Computed values

Q: What does WC give for ordered Al0.25Ga0.75P0.5As0.5 (#139) (remark: doubtful: it includes the strain energy of another functional's geometry)?
A: The energy of mixing from Al2PAs and Ga2PAs in the P4/mmm structure is 9.180 meV/atom.